Simulation summary

tetragonal BiOBr in P4/nmm | r2SCAN | density: 7.69 g/cm³ | energy above competing phases: -69 meV/atom | cohesive energy: 3.37 eV/atom; vs experiment: density 8.082 g/cm³ (tetragonal, E0_1 type)
Co14Pd2Si16B in No. 1, NM calculation | r2SCAN | density: 6.43 g/cm³ | cohesive energy: 5.07 eV/atom | states at Fermi level: 0.187 per eV per atom
RbNdW2O8 in C2/c | r2SCAN | density: 7.14 g/cm³ | energy above competing phases: -35 meV/atom
Al4GeSb2Te in I-42m | r2SCAN+rVV10 | density: 4.11 g/cm³ | energy above competing phases: 5 meV/atom | cohesive energy: 3.62 eV/atom
InAlTe2 in I4/mcm | r2SCAN | density: 5.27 g/cm³ | energy above competing phases: 8 meV/atom | cohesive energy: 3.10 eV/atom
SnGeSe2 in R3m | r2SCAN+rVV10 | density: 5.79 g/cm³ | energy above competing phases: 64 meV/atom | cohesive energy: 3.53 eV/atom
scheelite-type ErVO4 | r2SCAN | density: 6.80 g/cm³ | energy above competing phases: 23 meV/atom
BaPd3Sb in Imma | r2SCAN+rVV10 | density: 8.14 g/cm³ | energy above competing phases: 50 meV/atom | cohesive energy: 4.35 eV/atom | states at Fermi level: 0.34 per eV per atom